Computed values

When tricarbonyl(trimethylenemethane)ruthenium adsorbed on a full inhibitor layer of butylphosphonic acid (bound by BuPO3H2 + OH* → PC4H10O3* + H2O; 3.4 per nm²), less one molecule per cell, on amorphous SiO2 with 4.1 OH per nm² (1.45 nm² cell) is calculated with r²SCAN+rVV10 (remark: not checked against measurements; one patch of a glass that a learned potential made; the slab has a lower form), the E_ads of the molecule (negative = bound) is -0.70 eV. We ran ωB97M-V//ωB97X-D3(BJ) on gaseous BiI2 (name: bismuth diiodide) (remark: not checked against measurements) and found that its IP_vert is 7.81 eV, its adiabatic IE is 7.84 eV and its adiabatic electron affinity (AEA) is 2.58 eV. We ran HSE06 on r²SCAN geometries on a Zn atom (bonded to 4 O; 3.49 Å from the defect) at an O vacancy holding one H (charge +1; as H on metal; the missing O was bonded to 2 Ga and 1 Zn; nearest metals Ga at 1.7 Å, Zn at 1.8 Å, Ga at 2.1 Å, Zn at 3.6 Å and In at 3.6 Å) in amorphous InGaZnO4 generated with a cooling rate of 3 K/ps (remark: such values missed their lab check; a learned potential made the glass; includes a lasting rearrangement of the glass) and found that its ⁶⁷Zn C_Q is 27.4 MHz. When an Al atom (bonded to 5 O at 1.72 to 2.12 Å; 5.0 Å into the amorphous Al2O3 from the interface) in a stack of a-Al2O3 on monolayer WSe2 is calculated with r²SCAN ΔSCF on HSE06+D3(BJ) geometries (remark: atoms' shifts narrowly missed their lab check; one small model of the interface; the frozen core made Al's shifts 12% off in test molecules), the Al 2p BE shift (reference: mean peak position inside the amorphous Al2O3 film) is 0.00 eV. We ran r²SCAN+rVV10 on r²SCAN geometries on interstitial Na in amorphous Si4O5N2 (charge 0, mean over cells' lowest sites) (remark: not checked against measurements; a learned potential made the glass; charge or spin leaves the guest in some cells) and found that its dissolution energy relative to bulk Na is -1.18 eV and its incorporation energy relative to an isolated Na atom is -2.31 eV. We ran r²SCAN+rVV10 on the ligand transfer F* + Zn(C2H5)2 → C2H5* + ZnF(C2H5), which hands C2H5 to a top Zn atom (originally bonded to 4 F and 1 O) on fluorinated w-ZnO(10-10) (11.9 F/nm²) (1.34 nm² cell) (remark: not checked against measurements; its electronic state is in doubt; the surface is metastable, as it has a lower form) and found that its ΔE_ads before reaction (negative if bound) is -0.76 eV. When tetrakis(dimethylamido)hafnium adsorbed on a full inhibitor layer of 1-hexyne (bound by BuCCH → C6H9* + ½ H2; 6.3 per nm²), less one molecule per cell, on clean Ru(0001) surface (1.57 nm² cell) is calculated with transition-state theory on optB88-vdW//r²SCAN+rVV10 (remark: not checked against measurements; with estimated vibrations), the log10 k_des (k_des in s⁻¹) for desorption of the intact molecule at 150 °C is 11.0 and the log10 k_des (k_des in s⁻¹) for desorption of the intact molecule at 250 °C is 12.5. When a C atom (in C6H17HfN2; bonded to 3 H and N; one of 2 alike) of the adsorbed product of the step O-Hf(NEtMe)3* → O-HfH(NEtMe)2* + MeN=CHMe (earlier: Hf(NEtMe)4 binds at O-H and loses NEtMe as HNEtMe) on hydroxylated monoclinic HfO2(-111), with 2.3 terminal OH and 2.3 bridging OH per nm² (coverage 0.76 per nm²) is calculated with PBEsol ΔSCF on r²SCAN+rVV10 geometries (remark: its lab check passed, but had no case like this; the product may have lower forms), the carbon 1s ionisation energy referred to the adsorbate-free surface's vacuum level after calibration against a single measured line is 290.50 eV.